| formula | system | functional | remark | adsorption energy relative to that on the clean surface (positive = destabilized) [eV] |
|---|---|---|---|---|
| chd adsorbed on Ru(0001) precovered with 1.9 chd per nm² | 1.59 nm² cell, chd: 1,3-cyclohexadiene | RPBE//rev-vdW-DF2 | the same calculation in rev-vdW-DF2 missed its lab check on clean surfaces; the clean surface's cell may differ in width | 0.83 |
| adsorbed atomic H on (211)-oriented rhodium precovered with 2.2 × 10¹⁴ EtCp ligands/cm² | 1.78 nm² cell | RPBE//rev-vdW-DF2 | the same calculation in rev-vdW-DF2 missed its lab check on clean surfaces; the search may have missed a lower arrangement of the layer; the clean surface's cell may differ in width | 0.12 |